DFT results

Ga2Se2Te (I41md) (-3% biaxial strain in the (110) plane) was studied in HSE06, where its theoretical minimum direct energy gap equals 2.495 eV, its energy relative to the unstrained structure equals 7.456 meV atom⁻¹ and its mean in-plane stress (negative in compression) equals -1.413 GPa.

Within MGGAC, platinum (Fm-3m) ((111)-plane biaxial strain: +1.5%) is found to have a bulk resistivity × MFP, basal plane of 4.408 10⁻¹⁶ Ω m² and a c-axis resistivity–mean free path product of 3.289 10⁻¹⁶ Ω m².